{"formula": "Hf6N", "sg": "Pmma", "xc": "r2SCAN", "density [g/cm^3]": 13.14, "E_compound − E_competing phases [meV/atom]": 19, "cohesive energy [eV/atom]": 6.73, "density of states at the Fermi level [per eV per atom]": 0.44}